DFT results

Formula  Symmetry  Case  Method  Phonon thermal conductivity κ_ph in the direction where it is highest, from the Boltzmann equation with r2SCAN at 300 K [W/m-K]  Average LTC at 300 K excluding isotope scattering, from r2SCAN Boltzmann transport calculations [W/m-K]  Four-phonon scattering rate of heat-carrying phonons normalized to their total rate at 300 K (Boltzmann equation, r2SCAN functional) [%]  Phonon MFP at 50% of cumulative κ_L at 300 K from the Boltzmann transport equation with r2SCAN [nm]
Ac2Ge2O7  Cmc21  temperature: 300  DFT (r2SCAN)  2.25  1.70  10  5.9